compound  theory  onset energy of fast electron-initiated impact ionization (G0W0) [eV]  onset of fast hole impact ionization (II) in one-shot GW [eV]  hot-electron lifetime 15 eV above the conduction band edge (G0W0) [fs]  calculated G0W0 quasiparticle gap used in the ionisation rate calculation [eV]
chalcopyrite GaAlAs2  G₀W₀@r²SCAN  5.6  5.1  0.50  2.28